First-principles data

## Al<sub>4</sub>Ba<sub>2</sub>Ga<sub>3</sub>Ge (P-4m2, #115)
hybrid DFT (HSE06) results
near-Fermi-level density of states (DOS, window half-width ≈ 0.4 eV): 0.218 states/eV per atom